Computed values

Ga7AlAs8 in F-43m, vanadium (V, which isn't a vacancy) on Al's site, an ordered alloy by DFT-r2SCAN => distance between V and its nearest neighbor As in the 0 charge state 2.46 Å, displacement of V from the lattice site in charge state 0 0.04 Å, distance between V and its nearest neighbor As in the -1 charge state 2.47 Å, displacement of V from the lattice site in charge state -1 0.10 Å